First-principles data

cubic Sn2NaK7Ge6 (Pa-3); DFT-r2SCAN; formation enthalpy: -0.3 eV per atom
tetragonal Nb2TiSb (P4_2/mmc); r2SCAN+rVV10; formation enthalpy: -0.4 eV per atom